First-principles data

Formula	Space group	System	Method	Remark	Local moment on the K atom (charge 0, in its PAW sphere) [μB]
ordered inverse spinel dizinc stannate	P4<sub>1</sub>22, tetragonal	K substitutional on Sn (K<sub>Sn</sub>)	r2SCAN meta-GGA	the spin is unsure; this charge state isn't settled	0.00